First-principles data

orthorhombic Sc5CoIn2 in Pbam, orthorhombic by r2SCAN -> Vzz at the Co nucleus 2.77 ×10²¹ V/m², EFG asymmetry parameter η at the Co site 0.55, size of the Co NMR quadrupolar coupling CQ 28.1 MHz, highest Co NQR frequency 5.83 MHz, Vzz at the In nucleus 9.15 ×10²¹ V/m², EFG asymmetry parameter η at the In site 0.20